PBEsol run on ZrRhAs [F-43m], (110) surface, 8.5 Å film finished: IP = 3.96 eV
HSE06 run on MgPt8 intermetallic [I4/mmm, #139], (110)-oriented surface, 17.6-Å-thick slab finished: DOS within ~0.2 eV of E_F = 0.706 states/eV per atom
HSE06 run on ZrHf2C2N [P-3m1, #164] finished: DOS within ~0.2 eV of E_F = 0.132 states/eV per atom
PBEsol run on TiVSi [P4/nmm] finished: V/N = 14.2 A^3/atom